Within r2SCAN+rVV10, rhombohedral NiSiSr2 (space group R3m) is found to have an exfoliation energy of 47.6 meV/Å², an exfoliation energy of 174 meV/atom, a layer work function of 2.99 eV, a layer thickness between outermost nuclei of 3.90 Å and a layer strain when freed of 2.0 %.
Within r2SCAN+rVV10, hexagonal S2Ta (space group P6_3/mmc) (layer: kind 1 of 2) is found to have an exfoliation energy of 24.2 meV/Å², an exfoliation energy of 78 meV/atom, a layer states at Fermi level of 0.47 per eV per atom, a layer work function of 5.16 eV and a layer thickness between outermost nuclei of 3.04 Å.
VOSe (space group P3m1) was studied in r2SCAN+rVV10, where its exfoliation energy equals 21.6 meV/Å², its exfoliation energy equals 61 meV/atom, its exfoliation energy from a better stacking equals 22.6 meV/Å², its layer states at Fermi level equals 0.71 per eV per atom and its layer step in vacuum level equals 0.17 eV.
Within r2SCAN+rVV10, rhombohedral BaBiIMg (space group R-3m) is found to have an exfoliation energy of 10.4 meV/Å², an exfoliation energy of 27 meV/atom and a layer ionisation energy of 5.35 eV.
Within r2SCAN+rVV10, monoclinic CoMnSe4 (space group P2/m) is found to have an exfoliation energy of 24.1 meV/Å², an exfoliation energy of 85 meV/atom, an exfoliation energy without relaxing the layer of 32.0 meV/Å², a layer states at Fermi level of 0.34 per eV per atom and a layer work function of 5.65 eV.
monoclinic Ba6P2Pd (space group C2/m) was studied in r2SCAN+rVV10, where its exfoliation energy equals 35.8 meV/Å², its exfoliation energy equals 222 meV/atom, its layer states at Fermi level equals 0.86 per eV per atom, its layer work function equals 2.77 eV and its layer net moment equals 1.68 μB per formula unit.
Within r2SCAN+rVV10, tetragonal CaFSe2Sn (space group P4/nmm) is found to have an exfoliation energy of 23.5 meV/Å², an exfoliation energy of 35 meV/atom, a layer states at Fermi level of 0.11 per eV per atom, a layer work function of 5.13 eV and a layer thickness between outermost nuclei of 11.82 Å.
UBr2Cl2 (space group C2/m) was studied in r2SCAN+rVV10, where its exfoliation energy equals 10.8 meV/Å², its exfoliation energy equals 49 meV/atom and its layer ionisation energy equals 6.46 eV.
Within r2SCAN+rVV10, monoclinic NaBC6H3F5 (space group P2_1) is found to have an exfoliation energy of 11.8 meV/Å², an exfoliation energy of 10 meV/atom, a layer ionisation energy of 6.90 eV and a layer electron affinity of 2.64 eV.
monoclinic AuRhSr6 (space group C2/m) was studied in r2SCAN+rVV10, where its exfoliation energy equals 41.9 meV/Å², its exfoliation energy equals 279 meV/atom, its layer states at Fermi level equals 0.51 per eV per atom, its layer work function equals 2.35 eV and its layer thickness between outermost nuclei equals 3.95 Å.
Within r2SCAN+rVV10, tetragonal GeIrSr (space group P4/nmm) is found to have an exfoliation energy of 53.3 meV/Å², an exfoliation energy of 154 meV/atom, a layer states at Fermi level of 0.80 per eV per atom, a layer work function of 2.75 eV and a layer net moment of 0.48 μB per formula unit.
Within r2SCAN+U+rVV10, triclinic F12FeTa2 (space group P-1) is found to have an exfoliation energy of 17.5 meV/Å², an exfoliation energy of 28 meV/atom and a layer ionisation energy of 7.08 eV.
MoS2 (space group P63/mmc) was studied in r2SCAN+rVV10, where its exfoliation energy equals 14.6 meV/Å², its exfoliation energy equals 42 meV/atom, its exfoliation energy from a better stacking equals 22.8 meV/Å² and its layer ionisation energy equals 6.17 eV.
hexagonal NbSe2 (space group P-6m2) (layer: kind 1 of 3) was studied in r2SCAN+rVV10, where its exfoliation energy equals 23.7 meV/Å², its exfoliation energy equals 83 meV/atom, its exfoliation energy from a better stacking equals 24.2 meV/Å² and its layer ionisation energy equals 5.61 eV.
Within r2SCAN+U+rVV10, monoclinic Br4MnSn (space group C2/m) is found to have an exfoliation energy of 11.4 meV/Å², an exfoliation energy of 56 meV/atom, an exfoliation energy from a better stacking of 11.9 meV/Å² and a layer ionisation energy of 6.30 eV.
Within r2SCAN+rVV10, orthorhombic BiIO4 (space group Pca2_1) is found to have an exfoliation energy of 49.7 meV/Å², an exfoliation energy of 66 meV/atom and a layer ionisation energy of 6.06 eV.